[B2GP-PLYP-D3(BJ)//ωB97X-D3(BJ)] gas-phase dissociative ionization e⁻ + Ru(NMe2) → Ru + NMe2⁺ + 2 e⁻ (remark: not checked against measurements; an atom's spin-orbit lowering may be too small; a ground state's spin is unsure; the ion is taken intact, though it has a lower isomer): 0 K thermochemical threshold energy = 11.10 eV
[r²SCAN+rVV10] Pca2_1 ZrO2 with 12.5 cat.% Y filling consecutive cation layers one by one along the a axis and compensating V_O on 3.12% of O sites, unstrained Zr28Y4O62 supercell (remark: the polar phase is strongly distorted): effective CN of Y = 6.7, mean interatomic distance from Y to its bonded neighbors = 2.286 Å, effective CN of Zr = 6.6, mean interatomic distance from Zr to its bonded neighbors = 2.143 Å, effective CN of O = 3.4, mean interatomic distance from O to its bonded neighbors = 2.156 Å
[r²SCAN+rVV10] Cu2O(100) with 5.6×10¹⁴ cm⁻² bridging OH (copper native oxide model), reaction O-H* + HfCp(OMe)3 → O-Hf(OMe)3* + CpH (HfCp(OMe)3 = (cyclopentadienyl)trimethoxohafnium), cell footprint 1.43 nm²: H–C separation at the saddle point for the bond that forms = 1.32 Å, Hf–O separation at the saddle point for the bond that forms = 2.11 Å, dTS(O–H) of the bond cleaved in the reaction = 1.34 Å, lower bound on the magnitude of the imaginary vibrational frequency at the transition state = 987 1/cm
[HSE06 on r²SCAN geometries] In2O3 (cubic, Ia-3) with 4.17% H occupancy of the O sublattice (1.9×10²¹ cm⁻³), neutral dopants in a periodic supercell, undoped r2SCAN lattice parameters, without SOC (remark: not checked against measurements): Fermi energy measured from the bottom of the conduction band in the dopant-free host with as many added electrons and a uniform neutralizing background = 1.774 eV
[LDA] tetragonal (P42/nmc) HfO2 with Ca on 6.25% of the cation sites and compensating vacancies on 3.12% of the O sites, clamped to the polar phase's (111) plane at -2% biaxial strain, in its own lowest orientation, one quasi-random Hf30Ca2O62 cell (remark: the same calculation in r2SCAN+rVV10 missed its lab check; the tetragonal cell is distorted, and is tetragonal only on average): ⟨ε^S⟩, static relative permittivity = 22.3, static relative permittivity perpendicular to the film plane, strain held fixed, 4-fold axis inclined about 55° to the normal = 24.2, smallest principal value of εr^S (static) = 20.3, intermediate principal static dielectric constant at constant strain = 22.3, maximum principal value of the clamped static dielectric tensor (constant strain) = 24.4
[r²SCAN] Ir (space group Fm-3m), vacancy-trapped nitrogen, equilibrium vacancies, 1 bar NH3 + 1 bar H2, compound formation excluded (remark: not checked against measurements): log10 of the equilibrium concentration of dissolved N in atoms per host atom at 100 °C = -57.8, log10 of the equilibrium concentration of dissolved N in atoms per host atom at 400 °C = -31.1, log10 of the equilibrium concentration of dissolved N in atoms per host atom at 800 °C = -18.5
[LC-ωPBE-D3(BJ)/SMD//B3LYP-D4] Si–O bond cleavage in Si(OSiH3)2F-OSiH3 (a cluster model of SiO2) by HCl in aqueous solution, associative mechanism, 3 additional explicit waters, preformed etchant complex at 1 mol/L (remark: this method missed its lab check): ΔG‡ at 25 °C (maximum rise in G from the reactants or any prior minimum) = 89.0 kJ mol⁻¹, log10 of the reaction rate per bond in 1/s from the Eyring equation at 25 °C with the preassociated etchant complex at 1 M = -2.8
[ωB97X-D3(BJ)] the reactant complex of the gas-phase addition Ta((CH3)3CN)(N(CH3)2)3 + N2H4 → Ta((CH3)3CNH)(N(CH3)2)3(NH2NH), singlet: entropy minus the summed entropies of the isolated reactants, all at 1 bar and 298 K = -162.7 J/(mol K), Hirshfeld group charge Q of the atoms originating from the first reactant = -0.19 e
[transition-state theory on rev-vdW-DF2//r²SCAN+rVV10] a-Si3N4 surface bearing 4.3 NH2 groups and 4.3 NH groups per nm², reaction [C6H4N3]* + HfCl4 → Cl* + [C6H4N3]HfCl3 at a full inhibitor layer of benzotriazole (bound by benzotriazole + NH2* → C6H4N3* + NH3; 3.4 per nm²), less one molecule per cell,, 1.16 nm² supercell, gas pressure 10 Pa (remark: not checked against measurements; its edge-sharing tetrahedra may be unusually reactive; one patch of a glass that a learned potential made; the slab has a lower form; with estimated vibrations): Arrhenius activation energy for desorption of the gaseous product at 250 °C = 1.00 eV, lg(k_des/s⁻¹) for gaseous product desorption, T = 250 °C = 10.7
[PBEsol + Boltzmann transport] RuAl(110) (CsCl structure type) with a single Si atom adsorbed per surface supercell, 101 Å² surface supercell (remark: the same calculation in r2SCAN missed its lab check on pure metals): 1 − p, with p the Fuchs specularity parameter (0 for specular reflection) = 0.561, thickness-normalized surface resistivity contribution, Δρ·t per surface, thick film, current-direction average = 6.10 μΩ cm nm, surface-scattering contribution to the resistivity–thickness product per surface, thick-film limit, current along [001] = 2.18 μΩ cm nm, surface-scattering contribution to the resistivity–thickness product per surface, thick-film limit, current along [1-10] = 10.03 μΩ cm nm, diffuse scattering cross-section per defect, σ_diff = 14.3 Å², ρt (defective) − ρt (clean), scaled to an areal defect density of 1 nm⁻² = 1.55 μΩ cm nm
[ωB97M-V//ωB97X-D3(BJ)] bond scission in a free Sn(SH)4 molecule to form Sn(SH)3 and SH (remark: not checked against measurements): bond cleavage energy at 0 K = 2.89 eV
[r²SCAN] amorphous indium gallium zinc oxide with an atomic ratio of In:Ga:Zn = 2:2:1, O atom (bonded to 2 In, 1 Ga and 1 Zn; 2.52 Å from the defect) at interstitial H (charge -1; as H on metal; nearest metals In at 1.8 Å, In at 1.9 Å, Ga at 2.7 Å, Ga at 3.2 Å and In at 3.4 Å) (remark: not checked against measurements; a learned potential made the glass; usually not the lowest form at this charge; without the cell's charged background, about 0.2 eV higher per unit of positive charge; with the core hole its sign may differ): O 1s binding energy shift without final-state effects, relative to the O average in the defect-free film = -0.21 eV, initial-state oxygen 1s core-electron binding energy minus that of the same atom without the defect = -0.23 eV